rev-vdW-DF2//r2SCAN+rVV10 gives the reaction Zr* + 4 F* + NMe3(g) → ZrF4(NMe3)(g) at the added Zr atom (originally bonded to 6 F) on β-ZrF$_{4}$(100) with one added ZrF$_{4}$ unit (1.54 nm² cell) (remark: not checked against measurements) an overall reaction energy, normalised to the number of atoms removed of 0.28 eV.

rev-vdW-DF2//r2SCAN+rVV10 gives the reaction Ga* + 3 F* + HNMe2(g) → GaF2(NMe2)(g) + HF(g) at the added Ga atom (originally bonded to 6 F) on GaF3(01-12) with one added GaF3 unit (2.01 nm² cell) (remark: r2SCAN+rVV10 missed its lab check on which materials etch) an overall reaction energy, normalised to the number of atoms removed of 2.34 eV.

ωB97M-V//r2SCAN+rVV10 predicts that the etch reaction SnF4(s) + 2 Hdmae(g) → SnF2(dmae)2(g) + 2 HF(g) (dmae = 2-dimethylaminoethoxide) of bulk crystalline SnF$_{4}$ (space group I4/mmm) (remark: only r2SCAN+rVV10 has a lab check's verdict) has an overall reaction energy, normalised to the number of atoms removed of 0.66 eV.

HSE06-D3(BJ)//r2SCAN+rVV10 gives the reaction Al* + 3 F* + 2 NH3(g) → Al vacancy + AlF3(NH3)2(g) at a top Al atom (originally bonded to 6 F) on α-AlF$_{3}$(01$\bar{1}$2) at its sixfold-coordinated site (1.92 nm² cell) (remark: not checked against measurements) an overall reaction energy, normalised to the number of atoms removed of 2.58 eV.

ωB97M-V//r2SCAN+rVV10 predicts that the reaction Hf* + 4 F* + 4 iPrOH(g) → Hf vacancy + Hf(OiPr)4(g) + 4 HF(g) at a top Hf atom (originally bonded to 6 F; already out on the surface, 6.3 Å from its lattice site) on fluorinated m-HfO$_{2}$($\bar{1}$11), F areal density 18.3 × 10¹⁴ cm⁻² (in a rebuilt form of the surface, 1.31 nm² cell) (remark: r2SCAN+rVV10 missed its lab check on which materials etch; the surface has many rebuilt forms, and lower ones may exist; the surface is metastable, as it has a lower form) has an overall reaction energy, normalised to the number of atoms removed of 4.23 eV.